DFT results

crystal  space group  system  experimental value  theory  remark  result
BOF  Pca2₁, no. 29  orbitals: B F O  -  r2SCAN+D4  -  O p contribution to the monolayer valence band maximum 83 %; B s-projected share of the lowest unoccupied states of the isolated monolayer 40 %; relative B-p weight at the conduction band edge of the isolated layer 3 %; F s-projected share of the lowest unoccupied states of the isolated monolayer 4 %; relative F-p weight at the conduction band edge of the isolated layer 2 %; O s-projected share of the lowest unoccupied states of the isolated monolayer 10 %
BaHf(BO3)2  R-3c  -  -  r2SCAN meta-GGA  -  formation enthalpy -3.21 eV/atom
K2SO4  Cmc21  -  -  GGA-PBE  -  magnetic moment per atom 0.00 μB per atom
Pb₂TiTcO₆  C2/m, no. 12  -  -  r2SCAN meta-GGA  -  D_calc 8.78 g/cm^3; energy above the convex hull of competing phases 11 meV per atom; crystal binding energy relative to isolated atoms 5.37 eV/atom
Al2Te3  Cc  -  Al2Te3 (phase not stated): formation enthalpy = -78 kcal/mol (298 K, combustion microbomb calorimetry)  r2SCAN+rVV10  -  formation enthalpy -0.52 eV/atom
CsZn₄As₃  P4/mmm, no. 123  -  -  GGA-PBE  -  magnetic moment per atom 0.00 μB per atom
EuSO₄·H₂O  P1, no. 1  -  -  r2SCAN meta-GGA  the magnetic order is undecided  max. atomic moment 6.79 μ_B; net magnetization 0.76 T; energetic preference for ferromagnetism over the lowest-lying alternative ordering 0.0 meV per magnetic atom
CdCN₂  R3̄m, no. 166  -  -  an optimally tuned hybrid (PBE-based)  -  tuned short-range Hartree–Fock exchange fraction 26.0 %; Wannier spread Ω of the orbital used for tuning 1.37 Å²